First-principles data

| Formula | Case | Method | Remark | Smallest bonded Mo–Mo distance [Å] | max. Mo-Mo bond distance [Å] | Distance from surface Mo to the bonded F atom of the adsorbate [Å] |
|---|---|---|---|---|---|---|
| pristine molybdenum (110) substrate | surface Mo atom (bonded to 10 Mo, and to F of the adsorbate; level with the adsorbate-free surface's top heavy atom; one of 2 alike) beside reacted HF (split into F (on Mo) and H (on Mo)), θ = 0.89 nm⁻² | r2SCAN+rVV10 | other products may be lower | 2.62 | 3.15 | 2.30 |